When CoTe$_{6}$O$_{13}$ [P-1] is calculated with r2SCAN+U, the Te–O nearest-neighbor distance is 1.86 angstrom and the Co–O nearest-neighbor distance is 2.06 angstrom.
We ran r2SCAN on CaSc2S4 [Pnma] and found that its ω$_{max}$ is 418 cm-1, its frequency of the uppermost LO branch as q → 0 is 418 cm-1, its phonon band centre is 216 cm-1, its Θ$_{D}$ from the first moment of the phonon DOS is 414 K, its largest gap in the vibrational density of states (VDOS) is 0 cm-1 and its vibrational zero-point energy is 40.2 meV per atom.